Simulation summary

We ran DFT (r2SCAN) on a Si_3≡Si• centre near the interface of SiO$_2$ on Si$_{0.75}$Ge$_{0.25}$(001) strained to Si (0.8 Å into the Si0.75Ge0.25 from interface 2, total charge +1, reaction: Si-H → bare Si + H in a nearby bond) (remark: one path at one site in one model; the products have a lower arrangement; the same calculation in HSE06 missed its lab check) and found that its energy of the final state relative to the neutral passivated site alone and a hole at the valence edge of Si0.75Ge0.25 is 1.99 eV.